First-principles data

PtFe6Mn (Cmmm) (at p = 4.5 GPa) was studied in DFT (PBEsol), where its average DOS within approximately ±0.2 eV of the Fermi level equals 1.089 states/eV per atom, its near-E_F spin polarization equals 18.09 % and its maximum atom-resolved spin moment equals 2.407 μB.

WZnO3 (R-3c) was studied in BLYP, where its average DOS within approximately ±0.2 eV of the Fermi level equals 0.419 states/eV per atom.

Within r2SCAN+rVV10, ordered ReSe1.5Te0.5 (P3m1) is found to have an average DOS within approximately ±0.2 eV of the Fermi level of 0.862 states/eV per atom.

Within DFT (PBE), La (Im-3m) (at 4 GPa) is found to have an average DOS within approximately ±0.2 eV of the Fermi level of 2.552 states/eV per atom and a mean magnitude of the group velocity on the Fermi surface of 3.451 10⁵ m/s.

Within LAK, PtCo3Si4 (R3) (uniaxial strain ε = -1% along [0001]) is found to have an average DOS within approximately ±0.2 eV of the Fermi level of 0.432 states/eV per atom.

Al4NiAg2Co (I4mm) was studied in WC, where its average DOS within approximately ±0.2 eV of the Fermi level equals 0.326 states/eV per atom.

CoTe (P6_3/mmc) was studied in DFT-LDA, where its average DOS within approximately ±0.2 eV of the Fermi level equals 0.829 states/eV per atom and its mean magnitude of the group velocity on the Fermi surface equals 3.450 10⁵ m/s.

Within DFT (PBEsol), Hf2TaNbC4 (C2/m) (-3% biaxial strain in the (001) plane) is found to have an average DOS within approximately ±0.2 eV of the Fermi level of 0.274 states/eV per atom, a ΔE vs. the undeformed cell of 47.17 meV per atom and an average of the two in-plane principal stresses (tension taken as positive) of -22.86 GPa.

Zn2Mg6BN (P4/mmm) was studied in DFT (PBE), where its average DOS within approximately ±0.2 eV of the Fermi level equals 0.420 states/eV per atom, its modulus of rigidity (Hill average) equals 30.86 GPa, its isotropic Young's modulus in the Voigt–Reuss–Hill (VRH) scheme equals 78.36 GPa, its elastic stiffness constant C11 equals 115.9 GPa, its elastic stiffness constant C12 equals 22.04 GPa and its elastic stiffness constant C13 equals 29.50 GPa.

Within rSCAN, BiAgPI (Pm) (at p = 1.5 GPa) is found to have an average DOS within approximately ±0.2 eV of the Fermi level of 0.244 states/eV per atom.

Ag (Fm-3m) (at p = 1.5 GPa) was studied in DFT-LDA, where its average DOS within approximately ±0.2 eV of the Fermi level equals 0.261 states/eV per atom, its mean magnitude of the group velocity on the Fermi surface equals 14.23 10⁵ m/s, its direction-averaged Drude plasma frequency equals 9.271 eV and its ρ × λ (directional average) equals 8.259 10⁻¹⁶ Ω m². Measurements on Ag (Fm-3m) at ambient pressure find a plasma energy of 9.2 eV (Drude plasma energy).

HgSnSeTe (Pmm2) was studied in DFT (PBEsol), where its average DOS within approximately ±0.2 eV of the Fermi level equals 0.224 states/eV per atom and its mean magnitude of the group velocity on the Fermi surface equals 6.927 10⁵ m/s.